Calculated properties

crystal; system; theory; remark; NQCC C_Q for ¹⁷O [MHz]
InGaZnO4 (amorphous, low density, 5.53 g/cm³); "O atom (bonded to 2 In, 1 Ga and 1 Zn; 3.50 Å from the defect) at an O vacancy (charge 0; the missing O was bonded to 2 In and 1 Ga; nearest metals In at 1.5 Å, In at 2.0 Å, Ga at 2.9 Å, Ga at 3.2 Å and In at 3.2 Å)"; LAK on r2SCAN geometries; "such values missed their lab check; a learned potential made the glass; the sign means little, as η is near 1"; -2.78